Computed values

Task: estimate the DFT-HSE06 result for TaNbCu3Ag3 (space group P4mm, No. 99).
Answer: calculated band gap 0.00 eV

Q: What does AFQMC give for Ba2PbF6 (space group Immm)?
A: The cohesive energy is 4.973 eV/atom.